Calculated properties

Cs$_{3}$AuGe$_{4}$ (space group Pmmn, no. 59), biaxially strained by +2.4% in the (001) plane
functional: DFT-r2SCAN
remark: doubtful
hole conductivity effective mass (directional harmonic mean): 0.334 mₑ

CdSiCl$_{6}$ (space group R-3, no. 148)
functional: optB86b-vdW
hole conductivity effective mass (directional harmonic mean): 1.929 mₑ

Sn$_{3}$Ge$_{3}$Cl$_{16}$ (space group P1, no. 1), +4.5% [100] uniaxial strain
functional: DFT (LDA)
hole conductivity effective mass (directional harmonic mean): 1.218 mₑ

CsKNa2Mg4Bi4 (space group I4mm)
functional: mBJ
hole conductivity effective mass (directional harmonic mean): 0.515 mₑ